Simulation summary

formula; symmetry; case; functional; remark; surface energy per unit area [J m⁻²]; measured
Ta2YO5N(010); #7; -; r2SCAN meta-GGA; -; 1.8; -
BeO; Pnma; (001) surface; r²SCAN+rVV10; -; 1.3; -
cubic Dy2O3(111); -; -; r2SCAN meta-GGA; -; 1.1; -
MoCrSe4(001); #6; -; r²SCAN+rVV10; -; 0.2; -
Nb3HfC4(01-11); #164; -; DFT (PBEsol); -; 2.7; -
Ba4Re6O19; I23; (321) surface; r2SCAN meta-GGA; -; 1.1; -
In5ScO8(10-11); #166; -; r²SCAN+rVV10; -; 1.0; -
VCr2MnAl; R3m; (11-26) surface; r2SCAN meta-GGA; may be polar; 2.4; -
Mg2Rh3Sb; R-3m; (0001) surface; DFT (PBEsol); -; 1.4; -
lonsdaleite Si(10-10); -; -; r2SCAN meta-GGA; -; 1.4; Si (Fd-3m): surface energy = 1.23 J/m² ({111} implied)
SnS2(0001); #166; -; r²SCAN+rVV10; -; 0.1; -
Ru2BaSi2(110); #70; -; r2SCAN meta-GGA; -; 1.4; -
ordered Cd0.5Zn0.5GeAs2(102); #82; -; r²SCAN+rVV10; -; 0.8; -
Cs2NO3Br(111); #62; -; r²SCAN+rVV10; -; 0.2; -
HgGeTe; P3m1; (01-11) surface; r²SCAN+rVV10; -; 0.4; -
MgIn3N4; P-43m; (221) surface; r²SCAN+rVV10; -; 1.6; -
TiSe5(001); #42; -; r²SCAN+D4; -; 0.1; -
SiO4S(011); #33; -; r²SCAN+rVV10; -; 0.9; -
KC6(0001); #191; -; r2SCAN meta-GGA; -; 0.2; -
NiCaO3(132); #63; non-spin-polarized; r2SCAN meta-GGA; may be polar; 1.5; -
In7YN8(0001); #156; -; r²SCAN+rVV10; may be polar; 2.2; -
orthorhombic MgSiN2(100); #33; -; r2SCAN meta-GGA; -; 2.1; -
Y4N3S; R-3m; (01-15) surface; r²SCAN+rVV10; -; 1.5; -
Ti3Mg2O8(011); #2; -; r2SCAN meta-GGA; -; 1.2; -